First-principles data

ZnO(0001) (wurtzite, hydroxylated, 5.6 bridging OH/nm²), surface Zn atom (bonded to 3 O, and to O of the adsorbate; 1.4 Å below the adsorbate-free surface's top heavy atom) beside the adsorbed product of the step O-GaMe2* + H2O → O-GaMe(OH)* + CH4 (earlier: GaMe3 binds at O-H and loses Me as CH4), coverage 0.92 per nm² by r²SCAN ΔSCF on r²SCAN+rVV10 geometries (remark: its lab check passed, but had no case like this; the slab has an unscreened polarization field; the product may have lower forms) → ΔBE_final(Zn 2p3/2) vs. substrate peak 0.18 eV